| Formula | System | Functional | Remark | Isotropic ²⁷Al hyperfine coupling a [MHz] | Axial ²⁷Al hyperfine coupling b (A∥ = a + 2b) [MHz] |
|---|---|---|---|---|---|
| aluminium nitride | Li_Al center, charge 0, spin 1, about Cs symmetry, nucleus: Al with 4 N at 1.87 to 1.89 Å, 1.89 Å from the atom with the most spin | DFT-HSE06 | the isotropic part lacks core polarization | -13.2 | 0.54 |